Task: estimate the DFT-PBE result for HfVO4 (space group Cmmm) (at 8 GPa).
Answer: density of states within about 0.2 eV of the Fermi level 0.519 states/eV per atom, spin polarisation near the Fermi level 99.99 % and largest spin moment on one atom 0.991 μB

Q: What does DFT-r2SCAN give for Ni3In2Bi2 (space group C2/m, monoclinic)?
A: The density of states within about 0.2 eV of the Fermi level is 0.474 states/eV per atom.

Task: estimate the DFT-PBEsol result for TiTaGe2Si2 (space group F222, orthorhombic).
Answer: density of states within about 0.2 eV of the Fermi level 0.281 states/eV per atom

Q: What does rev-vdW-DF2 give for GeSi3C (space group R3m) (+3.6% biaxial strain in the (0001) plane, other dimensions held)?
A: The density of states within about 0.2 eV of the Fermi level is 0.056 states/eV per atom, the energy relative to the unstrained cell is 28.39 meV/atom and the mean in-plane stress, positive in tension is 6.954 GPa.

Q: What does DFT-PBEsol give for TaAl2 (space group Fm-3m)?
A: The density of states within about 0.2 eV of the Fermi level is 1.060 states/eV per atom and the mean Fermi velocity is 3.674 10⁵ m/s.

Task: estimate the DFT-r2SCAN result for Ni2NBr (space group P-4m2, tetragonal) (using the Ni2NCl cell parameters).
Answer: density of states within about 0.2 eV of the Fermi level 0.627 states/eV per atom and mean Fermi velocity 1.956 10⁵ m/s

Task: estimate the vdW-DF-C09 result for PdCoNi6 (space group R-3m, rhombohedral) (at p = 10 GPa).
Answer: density of states within about 0.2 eV of the Fermi level 1.570 states/eV per atom, spin polarisation near the Fermi level -61.76 % and largest spin moment on one atom 1.808 μB

Q: What does DFT-PBEsol give for TiPd3 (space group Pm-3m, cubic) (using the TiRh3 cell parameters) (remark: doubtful)?
A: The density of states within about 0.2 eV of the Fermi level is 0.297 states/eV per atom.

Task: estimate the WC result for Au2BaSnO4 (space group P-3m1, trigonal).
Answer: density of states within about 0.2 eV of the Fermi level 0.687 states/eV per atom

Task: estimate the revPBE result for B2 AuZn (space group Pm-3m, cubic).
Answer: density of states within about 0.2 eV of the Fermi level 0.225 states/eV per atom, mean Fermi velocity 15.63 10⁵ m/s, Drude plasma energy (mean over directions) 9.659 eV and resistivity times mean free path, ρλ (mean over directions) 8.201 10⁻¹⁶ Ω m²

Q: What does DFT-PBE give for Mg2TlGa (space group F-43m)?
A: The density of states within about 0.2 eV of the Fermi level is 0.396 states/eV per atom.

Task: estimate the DFT-PBEsol result for Ni4MnCu3 (space group I4/mmm) (+1.5% biaxial strain in the (001) plane).
Answer: density of states within about 0.2 eV of the Fermi level 0.961 states/eV per atom, spin polarisation near the Fermi level -26.06 % and largest spin moment on one atom 3.259 μB